DFT results

Formula & Space group & System & Method & Remark & Result \\
\hline
m-HfO$_{2}$ & - & Sn dopant on a Hf site adjacent to a Zr dopant on a Hf site, charge -1, spin 1/2, about C1 symmetry, nucleus: O with 3 Hf at 2.10 to 2.21 Å and 1 Sn at 2.35 Å, 2.35 Å from the atom with the most spin & hybrid DFT (HSE06) & this charge is never the stable one & ¹⁷O isotropic hyperfine coupling constant -61.2 MHz; axial component of the ¹⁷O hyperfine tensor, (A∥ − A$_{iso}$)/2 -6.14 MHz; ¹⁷O NQCC -1.39 MHz; asymmetry parameter η 0.19; spin density integrated over the atom's Voronoi cell 0.055 electrons; N$_{s}$↑ − N$_{s}$↓ in the atom's PAW sphere 0.007 electrons \\
α-Al2O3 & R-3c & Na on Al's site, charge +1, spin 3/2, about C3 symmetry, nucleus: O with 4 Al at 1.84 to 2.04 Å, 2.77 Å from the atom with the most spin, mean of 3 alike & r²SCAN on HSE06 geometries & the ground state is unsure; in a test radical the isotropic part was over 25% off the all-electron value & ¹⁷O isotropic hyperfine coupling constant -1.51 MHz; axial component of the ¹⁷O hyperfine tensor, (A∥ − A$_{iso}$)/2 -1.52 MHz \\
monoclinic ZrO$_{2}$ & - & Al dopant on a Zr site adjacent to a Si dopant on a Zr site, charge 0, spin 1/2, about C1 symmetry, nucleus: O with 1 Si at 1.64 Å, 1 Al at 2.00 Å and 1 Zr at 2.23 Å, 4.25 Å from the atom with the most spin & hybrid DFT (HSE06) & a lower, rearranged state exists & ¹⁷O isotropic hyperfine coupling constant -3.29 MHz; axial component of the ¹⁷O hyperfine tensor, (A∥ − A$_{iso}$)/2 -3.93 MHz; ¹⁷O NQCC 2.94 MHz; asymmetry parameter η 0.56; spin density integrated over the atom's Voronoi cell 0.021 electrons; N$_{s}$↑ − N$_{s}$↓ in the atom's PAW sphere 0.001 electrons \\